{"compound": "Re/H/Si(100)-(2×1) (single Re adatom, one H per dimer atom)", "system": "reacted surface configurations included", "method": "HSE06+D3(BJ)//r²SCAN+rVV10", "remark": "the same calculation in r2SCAN+rVV10 missed its lab check; an atom lies within the surface; it reacts with the surface, and a lower structure may well be missing", "binding energy against the free atom (positive if bound) [eV]": 4.59}
{"compound": "single Ru adatom on α-cristobalite SiO2(101) with 2.4 OSiMe3 and 2.4 OH per nm²", "system": "unreacted with the surface", "method": "rev-vdW-DF2", "remark": "the same calculation in r2SCAN+rVV10 missed its lab check; rests on an intact structure that is metastable against reacting with the surface", "binding energy against the free atom (positive if bound) [eV]": 1.07}
{"compound": "single Re adatom on hydroxylated monoclinic HfO2(-111), with 2.3 terminal OH and 2.3 bridging OH per nm²", "system": "reacted surface configurations included", "method": "DFT-PBEsol", "remark": "the same calculation in r2SCAN+rVV10 missed its lab check; may include a change of the surface itself; it reacts with the surface, and a lower structure may well be missing", "binding energy against the free atom (positive if bound) [eV]": 2.77}
{"compound": "single Ru adatom on one-layer MoTe2", "system": "unreacted with the surface", "method": "HSE06+D3(BJ)//r²SCAN+rVV10", "remark": "the same calculation in r2SCAN+rVV10 missed its lab check; an atom lies within the surface; the program warned about an electronic state", "binding energy against the free atom (positive if bound) [eV]": 4.04}